{"formula": "monoclinic HfO2", "sg": "P21/c", "case": "interstitial W", "xc": "DD-RSH-CAM", "remark": "a lower state may be missing; spin-orbit coupling matters here, and is left out; less sure for a partly filled d or f shell; a charge may not be stable; this method missed its lab check", "(5+/4+) defect level above the top of the valence band [eV]": 2.64, "(5+/4+) defect level below the bottom of the conduction band [eV]": 4.15, "(4+/3+) defect level above the top of the valence band [eV]": 2.83, "(4+/3+) defect level below the bottom of the conduction band [eV]": 3.95}
{"formula": "cubic strontium titanium oxide", "sg": "Pm-3m, no. 221", "case": "magnesium atom occupying a titanium lattice site (MgTi)", "xc": "r2SCAN with HSE06 band edges", "remark": "the host's gap is unsure; the carriers probably lie mostly on the host's atoms", "(0/2−) defect level above the top of the valence band [eV]": 0.39, "(0/2−) defect level below the bottom of the conduction band [eV]": 2.94}
{"formula": "V_Mo with a neighbouring H adatom in free-standing 1L 2H-MoSe2", "xc": "rev-vdW-DF2", "remark": "such values missed their lab check", "(+/0) defect level above the top of the valence band [eV]": 0.09, "(+/0) defect level below the bottom of the conduction band [eV]": 1.40, "(+1/0) charge transition level relative to the vacuum level [eV]": -5.44, "(0/−) defect level above the top of the valence band [eV]": 0.90, "(0/−) defect level below the bottom of the conduction band [eV]": 0.59, "(0/-1) charge transition level relative to the vacuum level [eV]": -4.63}
{"formula": "ferroelectric lithium metaniobate", "sg": "R3c, no. 161", "case": "cerium atom occupying a lithium lattice site (CeLi)", "xc": "r2SCAN with HSE06 band edges", "remark": "a charge may not be stable; less sure for a partly filled d or f shell; the host's gap is unsure; not checked against measurements", "(2+/+) defect level above the top of the valence band [eV]": 4.39, "(2+/+) defect level below the bottom of the conduction band [eV]": 0.64}
{"formula": "wurtzite GaN", "sg": "P63mc", "case": "interstitial Ag", "xc": "DD-RSH-CAM + a hydrogenic model with r2SCAN's band mass", "remark": "a lower state may be missing; less sure for a partly filled d or f shell; this method missed its lab check", "(+/0) defect level above the top of the valence band [eV]": 3.61, "(+/0) defect level below the bottom of the conduction band [eV]": 0.03}
{"formula": "O adatom defect in free-standing monolayer InSe", "xc": "HSE06 hybrid DFT", "remark": "the defect holds the carrier little better than the perfect sheet does; the same atoms are lower as another defect; such values missed their lab check", "(2+/+) defect level above the top of the valence band [eV]": -0.46, "(2+/+) defect level below the bottom of the conduction band [eV]": 2.73, "(+2/+1) charge transition level relative to the vacuum level [eV]": -6.89, "(+/0) defect level above the top of the valence band [eV]": -0.24, "(+/0) defect level below the bottom of the conduction band [eV]": 2.51, "(+1/0) charge transition level relative to the vacuum level [eV]": -6.68}
{"formula": "zinc-blende carborundum", "case": "lithium atom occupying a carbon lattice site (LiC)", "xc": "DD-RSH-CAM", "remark": "a charge may not be stable", "(3+/2+) defect level above the top of the valence band [eV]": 1.49, "(3+/2+) defect level below the bottom of the conduction band [eV]": 0.95, "(2+/+) defect level above the top of the valence band [eV]": 1.66, "(2+/+) defect level below the bottom of the conduction band [eV]": 0.78, "(+/0) defect level above the top of the valence band [eV]": 2.33, "(+/0) defect level below the bottom of the conduction band [eV]": 0.12}
{"formula": "molybdenite (molybdenum(IV) sulfide)", "sg": "P63/mmc, no. 194", "case": "copper interstitial (Cu_i)", "xc": "r2SCAN+rVV10 with HSE06 band edges + a hydrogenic model with r2SCAN's band mass", "remark": "a lower state may be missing; less sure for a partly filled d or f shell", "(+/0) defect level above the top of the valence band [eV]": 1.39, "(+/0) defect level below the bottom of the conduction band [eV]": 0.09}
{"formula": "monoclinic InGaZnO4 (indium gallium zinc oxide)", "sg": "P2/m, no. 10", "case": "sulfur atom occupying an oxygen lattice site (SO), with its cations ordered, on the O site with 1 Ga + 3 In neighbours at a mean 2.15 Å, net spin 1 μB at charge +1 and 0 μB at charge 0, in a metastable form at charge +1", "xc": "r2SCAN meta-GGA", "remark": "one charge is never the lowest (negative U); one charge would lose its carrier to a band; this method missed its lab check", "(+/0) defect level above the top of the valence band [eV]": -0.12, "(+/0) defect level below the bottom of the conduction band [eV]": 1.91}
{"formula": "diamond-cubic germanium", "sg": "Fd-3m, no. 227", "case": "substitutional tin paired with the hydrogen interstitial (Sn_Ge–H_i), net spin 0 μB at charge +1 and 1 μB at charge 0, in a metastable form at charge +1", "xc": "DD-r2SCAN", "remark": "one charge is never the lowest (negative U); the pair isn't bound at some charges; one charge would lose its carrier to a band", "(+/0) defect level above the top of the valence band [eV]": -0.12, "(+/0) defect level below the bottom of the conduction band [eV]": 0.83}
{"formula": "diamond cubic elemental silicon", "case": "yttrium interstitial (Y_i), net spin 2 μB at charge +1 and 3 μB at charge 0", "xc": "r2SCAN meta-GGA", "remark": "the spin is unsure; this method missed its lab check", "(+/0) defect level above the top of the valence band [eV]": 0.61, "(+/0) defect level below the bottom of the conduction band [eV]": 0.16}
{"formula": "N on S's site in free-standing monolayer WS2 (2H) under 4% biaxial tension", "xc": "r2SCAN+rVV10+SOC", "remark": "such values missed their lab check", "(+/0) defect level above the top of the valence band [eV]": -0.16, "(+/0) defect level below the bottom of the conduction band [eV]": 1.15, "(+1/0) charge transition level relative to the vacuum level [eV]": -5.84, "(0/−) defect level above the top of the valence band [eV]": 0.66, "(0/−) defect level below the bottom of the conduction band [eV]": 0.32, "(0/-1) charge transition level relative to the vacuum level [eV]": -5.01}
{"formula": "β-gallia", "sg": "C2/m, no. 12", "case": "manganese atom occupying a gallium lattice site (MnGa), on the 4i site with 6 O neighbours at a mean 2.00 Å", "xc": "r2SCAN with HSE06 band edges", "remark": "less sure for a partly filled d or f shell; the host's gap may be too narrow; this method missed its lab check", "(+/0) defect level above the top of the valence band [eV]": 2.69, "(+/0) defect level below the bottom of the conduction band [eV]": 1.50, "(0/−) defect level above the top of the valence band [eV]": 3.69, "(0/−) defect level below the bottom of the conduction band [eV]": 0.51}
{"formula": "monoclinic HfZrO4 (hafnium zirconate)", "sg": "Pc, no. 7", "case": "aluminum atom occupying a hafnium lattice site paired with a nitrogen atom occupying an oxygen lattice site (AlHf–NO), an ordered alloy, in its lowest form at each charge", "xc": "DD-r2SCAN", "remark": "not checked against measurements", "(3+/+) defect level above the top of the valence band [eV]": 2.35, "d(ET − EV)/dp, +3/+1 level [meV/GPa]": -2, "d[EC − ε(+3/+1)]/dP [meV/GPa]": 15}
{"formula": "C", "sg": "Fd-3m", "case": "Zn on C's site", "xc": "r2SCAN with HSE06 band edges", "remark": "an unsure finite-size correction; the host's gap may be too narrow", "(−/2−) defect level above the top of the valence band [eV]": 3.22, "(−/2−) defect level below the bottom of the conduction band [eV]": 2.08}
{"formula": "wurtzite beryllium monoxide", "sg": "P63mc, no. 186", "case": "vanadium atom occupying a beryllium lattice site", "xc": "DD-RSH-CAM", "remark": "less sure for a partly filled d or f shell; a charge may not be stable; the host's gap may be too wide; this method missed its lab check", "(−/2−) defect level above the top of the valence band [eV]": 10.56, "(−/2−) defect level below the bottom of the conduction band [eV]": 1.11, "(2−/3−) defect level above the top of the valence band [eV]": 10.76, "(2−/3−) defect level below the bottom of the conduction band [eV]": 0.91, "(3−/4−) defect level above the top of the valence band [eV]": 11.64, "(3−/4−) defect level below the bottom of the conduction band [eV]": 0.03}
{"formula": "Ta3N5", "sg": "Cmcm", "case": "Br on N's site, on the 8f site with 3 Ta neighbours at a mean 2.01 Å", "xc": "HSE06 + a hydrogenic model with r2SCAN's band mass", "(2+/+) defect level above the top of the valence band [eV]": 2.26, "(2+/+) defect level below the bottom of the conduction band [eV]": 0.01, "(+/0) defect level above the top of the valence band [eV]": 2.27, "(+/0) defect level below the bottom of the conduction band [eV]": 0.00}
{"formula": "a vacancy of Te in free-standing monolayer 2H-MoTe2", "xc": "r2SCAN+rVV10+SOC", "remark": "such values missed their lab check", "(+/0) defect level above the top of the valence band [eV]": -0.65, "(+/0) defect level below the bottom of the conduction band [eV]": 1.68, "(+1/0) charge transition level relative to the vacuum level [eV]": -5.59, "(0/−) defect level above the top of the valence band [eV]": 0.86, "(0/−) defect level below the bottom of the conduction band [eV]": 0.18, "(0/-1) charge transition level relative to the vacuum level [eV]": -4.09}
{"formula": "substitutional Sn on the O site in freestanding SnO monolayer", "xc": "rev-vdW-DF2", "remark": "the same atoms are lower as another defect; such values missed their lab check", "(+/0) defect level above the top of the valence band [eV]": 0.86, "(+/0) defect level below the bottom of the conduction band [eV]": 2.19, "(+1/0) charge transition level relative to the vacuum level [eV]": -4.73, "(0/−) defect level above the top of the valence band [eV]": 2.10, "(0/−) defect level below the bottom of the conduction band [eV]": 0.95, "(0/-1) charge transition level relative to the vacuum level [eV]": -3.48}
{"formula": "B-tantalum(V) oxide", "case": "carbon atom occupying a tantalum lattice site (CTa)", "xc": "r2SCAN with HSE06 band edges", "remark": "the host's gap is unsure; the carriers probably lie mostly on the host's atoms; this method missed its lab check", "(3+/2+) defect level above the top of the valence band [eV]": 1.16, "(3+/2+) defect level below the bottom of the conduction band [eV]": 3.58}
{"formula": "hexagonal lanthanum(III) oxide", "sg": "P-3m1, no. 164", "case": "native oxygen interstitial paired with a native oxygen interstitial (O_i–O_i), in its lowest form at each charge", "xc": "r2SCAN meta-GGA", "remark": "not checked against measurements", "(2−/4−) defect level above the top of the valence band [eV]": 1.25, "d(ET − EV)/dp, -2/-4 level [meV/GPa]": 24, "d[EC − ε(-2/-4)]/dP [meV/GPa]": -22}
{"formula": "2H-tungsten(IV) selenide", "case": "antimony atom occupying a tungsten lattice site (SbW)", "xc": "DD-RSH-CAM", "remark": "this method missed its lab check", "(0/−) defect level above the top of the valence band [eV]": 0.55, "(0/−) defect level below the bottom of the conduction band [eV]": 0.96}
{"formula": "Hf atom adsorbed on the surface of a freestanding 1T-HfSe2 monolayer", "xc": "HSE06 hybrid DFT", "remark": "such values missed their lab check", "(0/−) defect level above the top of the valence band [eV]": 1.22, "(0/−) defect level below the bottom of the conduction band [eV]": 0.15, "(0/-1) charge transition level relative to the vacuum level [eV]": -4.92}
{"formula": "bixbyite indium sesquioxide", "case": "sulfur atom occupying an oxygen lattice site (SO), net spin 0 μB at charge +2 and 1 μB at charge +1", "xc": "DD-r2SCAN", "remark": "one charge is never the lowest (negative U)", "(2+/+) defect level above the top of the valence band [eV]": 2.46, "(2+/+) defect level below the bottom of the conduction band [eV]": 1.06}
{"formula": "tetragonal BaTiO3", "sg": "P4mm", "case": "interstitial Al", "xc": "HSE06 + a hydrogenic model with r2SCAN's band mass", "remark": "the perfect host is probably unstable at 0 K; a lower state may be missing; the host's gap is unsure; this method missed its lab check", "(3+/2+) defect level above the top of the valence band [eV]": 3.37, "(3+/2+) defect level below the bottom of the conduction band [eV]": 0.00, "(2+/+) defect level above the top of the valence band [eV]": 3.37, "(2+/+) defect level below the bottom of the conduction band [eV]": 0.00, "(+/0) defect level above the top of the valence band [eV]": 3.37, "(+/0) defect level below the bottom of the conduction band [eV]": 0.00}
{"formula": "wurtzite AlN", "sg": "P63mc", "case": "Ge on Al's site next to interstitial H, in its lowest form at each charge", "xc": "DD-r2SCAN", "remark": "the pair may not be bound; not checked against measurements", "(0/2−) defect level above the top of the valence band [eV]": 5.75, "d(ET − EV)/dp, 0/-2 level [meV/GPa]": 31, "d[EC − ε(0/-2)]/dP [meV/GPa]": 13}
{"formula": "beta-trisilicon tetranitride", "case": "germanium atom occupying a silicon lattice site (GeSi)", "xc": "G0W0 from r2SCAN + r2SCAN relaxation energies", "remark": "the host's gap may be too narrow; not converged with the cell's size; not checked against measurements", "(0/2−) defect level above the top of the valence band [eV]": 5.12}
{"formula": "zinc-blende SiGe", "case": "nitrogen atom occupying a silicon lattice site (NSi), an ordered alloy, net spin 1 μB at charge 0 and 0 μB at charge -1, in a metastable form at charge -1", "xc": "r2SCAN meta-GGA", "remark": "the same atoms are lower as another defect; this method missed its lab check", "(0/−) defect level above the top of the valence band [eV]": 0.59, "(0/−) defect level below the bottom of the conduction band [eV]": 0.18}
{"formula": "cubic In4AsP3", "sg": "P-43m, no. 215", "case": "zinc interstitial (Zn_i), an ordered alloy", "xc": "HSE06 + a hydrogenic model with r2SCAN's band mass", "remark": "a lower state may be missing; this method missed its lab check", "(2+/+) defect level above the top of the valence band [eV]": 1.12, "(2+/+) defect level below the bottom of the conduction band [eV]": 0.03}
{"formula": "corundum (aluminium oxide)", "case": "chromium atom occupying an aluminum lattice site (CrAl), net spin 2 μB at charge +1 and 3 μB at charge 0", "xc": "DD-r2SCAN", "(+/0) defect level above the top of the valence band [eV]": 1.94, "(+/0) defect level below the bottom of the conduction band [eV]": 8.21}
{"formula": "substitutional N at the O site in a-InGaZnO with In:Ga:Zn = 1:4:1", "case": "at an O site originally bonded to Ga at 1.83 Å, Ga at 1.92 Å, Ga at 2.15 Å", "xc": "HSE06 hybrid DFT", "remark": "a learned potential made the glass; not checked against measurements, and a related check on crystals missed; one site in one model; includes a lasting rearrangement of the glass", "(+/−) defect level above the top of the valence band [eV]": 1.89}
{"formula": "ferroelectric orthorhombic zirconium oxide", "case": "potassium atom occupying a zirconium lattice site (KZr)", "xc": "DD-RSH-CAM", "(0/−) defect level above the top of the valence band [eV]": 1.83, "(0/−) defect level below the bottom of the conduction band [eV]": 4.63, "(−/3−) defect level above the top of the valence band [eV]": 2.30, "(−/3−) defect level below the bottom of the conduction band [eV]": 4.16}